When α-molybdenum disilicide (110) (space group I4/mmm) (slab thickness = 13.5 Å) is calculated with PBEsol, the WF is 4.25 eV. When MoSi2 (I4/mmm) is measured, the work function is 4.73 eV.

We ran PBEsol on the neutral point defect S_C in rhombohedral Ga₂CS (space group R3m) (vs. pure elements, 28 atoms/cell) and found that its ΔEf is -0.69 eV.

We ran PBEsol on germanium (111) (film thickness: 16.4 Å, termination: H) and found that its electron affinity is 4.08 eV.

We ran HSE06@PBE on a neutral C vacancy in SrC2-II (space group C2/c) (24-atom cell) (remark: doubtful) and found that its calculated largest gap near EF is 1.223 eV.

We ran RPBE+D3 on rhombohedral BeK₄PAs (112̄0) (space group R3m) (slab thickness = 5.7 Å) and found that its calculated lowest direct band-gap energy E_dir is 0.446 eV.

We ran PBEsol on the neutral point defect v_In in tetragonal In₂Ca₄N (space group I4₁/amd) (vs. pure elements, 28 atoms/cell) and found that its ΔEf is 2.08 eV.

When half-Heusler MgCuSb (space group F-43m) is calculated with rev-vdW-DF2, the electronic DOS in a window of about ±0.4 eV centered on the Fermi energy is 0.145 states/eV per atom.

We ran HSE06@PBE on a nanosheet of trigonal ordered GaSe₀.₅S₀.₅ (space group P3m1) (3-layer-thick film) (remark: doubtful) and found that its electron affinity is 4.21 eV.

We ran PBE on Ti3Mo4 (space group C2/m) and found that its lattice parameter a is 18.23 Å, its unit-cell edge length b is 4.362 Å, its c is 2.812 Å, its mass density is 7.857 g/cm^3, its average distance from each atom to its closest neighbor is 2.658 Å and its conventional-cell β is 94.31 deg.

When the neutral point defect v_C (site 2 of 2) in hexagonal tantalum monocarbide (space group P6₃mc) (Ta-rich limit, 32-atom supercell) is calculated with PBEsol, the ΔEf is 1.45 eV.

When orthorhombic ordered Ge₀.₅Si₀.₅O₂ (010) (space group Cmmm) (slab thickness = 12.3 Å) is calculated with PBE, the E_surf is 0.91 J/m^2.

When cubic Ca₃AsSb (space group Pm3̄m) is calculated with MACE-MPA-0 (machine-learned potential), the mean atomic volume is 32.7 Å³/atom.

When orthorhombic Pt₂CoSi₆ (space group Immm) is calculated with r2SCAN, the electronic DOS in a window of about ±0.4 eV centered on the Fermi energy is 0.155 states/eV per atom.

When tetragonal NiLaSi (space group I4₁md) is calculated with r2SCAN, the mean atomic volume is 20.4 Å³/atom.

When Mg3O2Se (space group P-3m1) is calculated with PBE, the lattice parameter a is 3.308 Å, the c is 8.266 Å, the mass density is 3.899 g/cm^3, the average distance from each atom to its closest neighbor is 2.306 Å and the minimum distance between any two atoms is 2.247 Å.

When the (001) surface of NaReO4 (space group I41/a) (8.7 Å film) is calculated with HSE06@PBE, the VBM depth below vacuum is 9.25 eV.